Computed values

Ti3CN2 (P-3m1); PET-OMAD-S (machine-learned potential); compression modulus 264 GPa
Ge4Pb3Sn (P3m1); HSE06 hybrid DFT; compression modulus 44 GPa
BaP2Ti (R-3m); r2SCAN meta-GGA (remark: without LO-TO splitting); ω_max(Γ) 308 1/cm
Mo2W2Se7S (Cm), -1.5% uniaxial strain along [001]; r²SCAN+D3(BJ); lattice parameter a 26.61 Å; lattice parameter b 3.294 Å; lattice parameter c 5.599 Å; ρ_calc 7.921 g/cm^3; mean nearest-neighbour distance 2.485 Å; minimum first-shell distance around W 2.513 Å
AlIrNbTi (F-43m); DFT (PBEsol) (remark: not the ground state; without LO-TO splitting); ω_max(Γ) 311 1/cm
IrNiW2 (Pmm2); MS-B86bl; volume per atom 14.0 Å^3/atom
RuTi5 (Cmmm); r²SCAN+SOC; formation energy -0.28 eV atom⁻¹
AlBGa4N6 (R3), at a pressure of 8 GPa; DFT-LDA; calculated smallest direct gap 3.054 eV